Computed values

scalar-relativistic ωB97M-V run on an isolated pair of neutral Zr and In atoms, lowest electronic state found, relative to the separate atoms (remark: not checked against measurements) finished: interaction energy (1.3 Å apart) = 67.58 eV, interaction energy (1.4 Å apart) = 46.24 eV, interaction energy (1.5 Å apart) = 31.57 eV, interaction energy (1.6 Å apart) = 21.49 eV, interaction energy (1.8 Å apart) = 9.650 eV, interaction energy (2 Å apart) = 3.920 eV
scalar-relativistic LDA run on an isolated pair of neutral Mo and Ba atoms, lowest electronic state found, relative to the separate atoms (remark: not checked against measurements) finished: interaction energy (0.35 Å apart) = 8767.7 eV, interaction energy (0.4 Å apart) = 6038.7 eV, interaction energy (0.45 Å apart) = 4349.0 eV, interaction energy (0.5 Å apart) = 3224.2 eV, interaction energy (0.6 Å apart) = 1834.5 eV, interaction energy (0.7 Å apart) = 1059.2 eV